First-principles data

According to Boltzmann transport at a constant relaxation time (r2SCAN's bands fitted to HSE06's, with spin-orbit coupling), La2BiO2 in Cmce (temperature: 300, bands: hse06) has a Seebeck coefficient S at 300 K and zero doping of 272 uV/K.
According to Boltzmann transport at a constant relaxation time (r2SCAN's bands fitted to HSE06's, with spin-orbit coupling), Ca2La3GeAs2N in Cmcm (temperature: 300, bands: hse06) has a Seebeck coefficient S at 300 K and zero doping of -3 uV/K.